Simulation summary

| Compound | Symmetry | Case | Theory | Remark | Result |
|---|---|---|---|---|---|
| SiH3SiH2SiH2 adsorbed on silicon-terminated PtSi(011) (lattice axes b < a < c) with a precoverage of 6.3 Cl per nm² | - | supercell area of 1.58 nm² | rev-vdW-DF2 | - | shortest interfacial Si–Pt bond, adsorbate Si to surface Pt 2.38 Å; shortest interfacial H–Pt bond, adsorbate H to surface Pt 1.85 Å; longest silicon-hydrogen bond length in the adsorbate 1.64 Å; max. Si-Si bond length (adsorbate) 2.37 Å |
| hafnium carbide (HfC) | #225 | vacancy-mediated gold diffusion, substitutional on the C site, paired with V_C | DFT (r2SCAN) | not checked against measurements | binding energy of the solute–vacancy pair (positive values mean binding) 0.15 eV |
| clean C54-TiSi2(001) | - | Mo atom (bonded to 6 C) of intact adsorbed Mo(CO)6, adsorption density 0.64 nm⁻² | r2SCAN on r2SCAN+rVV10 geometries | the thin slab distorts; the surface is metastable, as it has a lower form; at best metastable, as a reacted form is lower | ground-state q_Bader(Mo) 1.39 e; final-state partial charge on Mo from Bader analysis, including the charge of the core hole 1.04 e; Bader electron gain ΔN of the adsorbate in response to core ionization (overestimates the transferred charge) 0.81 |
| SiO2 on Si3N4 | - | Si atom (bonded to 3 N at 1.79 to 2.07 Å; 3.5 Å from the defect's centre; 6.2 Å into the amorphous Si3N4 from the other interface) at an N vacancy (charge -3; 4.6 Å into the amorphous Si3N4 from the interface) in a stack | PBEsol ΔSCF on HSE06 geometries | atoms' shifts narrowly missed their lab check; one small model of the interface; atoms move off their sites; the frozen core made Si's shifts 12% too large in test molecules; not converged with the cell's size | Si 2p CLS vs. mean BE inside defect-free a-Si3N4 -2.94 eV; initial-state term of the Si 2p XPS chemical shift, measured from the mean peak position within the amorphous Si3N4 layer of the model without the defect -2.74 eV |
| Si vacancy defect near the (001) Si/HfO2 interface | - | 1.6 Å into the Si from interface 2, the lower (001) face of Si against HfO2, at a site bonded to 4 Si, Fermi level at the VBM of Si, against Si | DFT (r2SCAN) | one site in one model; includes a wider rearrangement of the stack; a charge may be bound only by the small cell; not checked against measurements | E_form(q = -1) 2.99 eV |
| RuSi | Pm-3m | Ru migration by the vacancy mechanism, self-diffusion, rich limits set by the pure elements or spontaneous vacancies, ignoring other compounds | PBEsol on r2SCAN geometries | the same calculation in r2SCAN missed its lab check; sensitive to the numerical settings; diffusion in real samples may be far faster | activation energy for diffusion including vacancy formation in the ruthenium-rich limit 5.51 eV; activation energy for diffusion including vacancy formation in the silicon-rich limit 4.59 eV |
| hydroxylated m-ZrO2(001) surface at a bridging OH coverage of 7.5 nm⁻² | - | band of the bend of OH bonded to two Zr (the 3rd highest in wavenumber of 4 such; 3 modes per cell) at the reacting site before the step O-H* + SiMe3(NMe2) → O-SiMe3* + HNMe2, 1.1 nm² surface cell | r2SCAN+rVV10 | such values missed their lab check in r2SCAN+rVV10; less sure, as it couples to atoms that were held | lowest harmonic frequency in the band 570 cm⁻¹; upper end of the band's harmonic frequency range 586 cm⁻¹ |
| wurtzite beryllium oxide | - | N_{i}, direction-averaged, q = -1, n_def = 1e20 cm⁻³, carrier-phonon scattering not included | HSE06 (partly with r2SCAN force constants) + T-matrix and Boltzmann transport | the same calculation in r2SCAN missed its lab check on dopants that give free carriers; the defect's scattering is probably a little low | lattice thermal conductivity at 300 K with defect scattering from force-constant changes only (defect mass neglected) 168 W/mK |
| gaseous Mo(C2H5)I3 | - | - | PBE0-D3(BJ)//ωB97X-D3(BJ) | the singlet is spin-contaminated, so the true gap may be twice this | singlet energy relative to the triplet 34.4 kJ/mol |
| ferroelectric orthorhombic (Pca2_1) HfO2 with 3.12% uncompensated oxygen vacancies (per O site) | - | epitaxially matched to polar-phase (111) at +2% in-plane biaxial strain, oriented to minimize its own energy, Hf32O62 cell | DFT-PBEsol | not checked against measurements | smallest pseudocubic lattice constant 5.055 Å; intermediate pseudo-cubic cell parameter 5.059 Å; max(apc, bpc, cpc) 5.273 Å |
| isolated slab with 6 metal-atom layers built from bulk P21/c HfO2 in the (001) orientation | - | 2×1 cell, bare, doped with 1 N for O and 1 F for O per 53 Å² cell, dopants in the middle layers | LDA on r2SCAN+rVV10 geometries | not checked against measurements | N dopant solution energy vs. HF and NH3 taken in and H2O expelled 1.860 eV per N; magnitude of the dopant-induced change in the vacuum potential step across the slab 0.41 eV |
| Σ11 (332)[1-10] symmetric tilt grain boundary in bcc Mo | - | elongated normal to the grain boundary at 0 K with transverse dimensions constrained, 38-site bicrystal of least width 4.5 Å, boundaries separated by 13 Å, 450 eV plane-wave cutoff, strain based on the clean bicrystal's length, positive values tensile | DFT (r2SCAN) | - | normal stress under 0% tensile strain -0.4 GPa; normal stress under 3% tensile strain 9.2 GPa; normal stress under 6% tensile strain 16.7 GPa; normal stress under 9% tensile strain 22.4 GPa; normal stress under 12% tensile strain 26.1 GPa; normal stress under 13.5% tensile strain 27.1 GPa |